molybdenum (Im-3m, No. 229), free-standing (100) slab, 0.63 nm thick,, 4 atomic layers, with 10.1 H atoms/nm² adsorbed in an ordered layer on the top face by PBEsol on rescaled r2SCAN geometries (remark: this method missed its lab check on elements' work functions) => work function (mean of the top and bottom faces) 4.37 eV
tantalum arsenide (I41md, No. 109), free-standing (112) slab, 0.45 nm thick,, 4 atomic layers, unlike faces with the top one Ta-terminated by r2SCAN (remark: this method missed its lab check on elements' work functions; counted from a Fermi level inside its gap) => work function (mean of the top and bottom faces) 4.51 eV